First-principles data

compound; system; functional; p-orbital spin population in the atom's PAW sphere [electrons]
low quartz (silica); interstitial O adjacent to a Zr atom occupying a Si lattice site, charge +2, spin 1, about C1 symmetry, nucleus: O with 1 O at 1.22 Å, part of the defect and with the most spin; HSE06; 0.998